First-principles data

Compound  Symmetry  System  Theory  Surface energy γ [J/m^2]
(100) Zr2O2STe surface  P21, no. 4  5.8 Å thick film  MACE-MPA-0 (machine-learned potential)  0.65